DFT results

crystal  space group  case  method  remark  result
Zr2Zn3Si  Pmm2  on the lattice of Zr2Zn3Ga  GGA-PBEsol  -  mean density of states in a window of roughly ±0.2 eV centred on E_F 0.432 states/eV per atom
Hg4Zn3Se2Te5  R3m  -  r²SCAN  without LO-TO splitting  highest Γ-point phonon frequency 213 cm⁻¹
SiPb  Ibam  on the lattice of SiSn  r²SCAN  doubtful  mean density of states in a window of roughly ±0.2 eV centred on E_F 0.505 states/eV per atom
Co7Ge  Fm-3m  -  MACE-MPA-0 (machine-learned potential)  -  lowest optical-branch frequency at the BZ center (negative for an imaginary mode) 104.7 cm⁻¹
KSrMg4  F-43m  -  mBEEF  -  heat of formation 0.1 eV atom⁻¹
Zr4CN2  I4/mmm  -  r²SCAN  -  crystal density 6.762 g/cm^3; mean NN distance 2.270 angstrom; cell parameter a 4.604 angstrom; lattice constant c 9.380 angstrom; average distance from the Zr site to its first coordination shell 2.305 angstrom
K2ScInCl6  R-3  -  HSE  -  theoretical bandgap energy 3.9 eV
CsRbAuBr  F-43m  -  PET-MAD-S 1.6+D3(BJ) (machine-learned potential)  -  heat of formation -1.2 eV atom⁻¹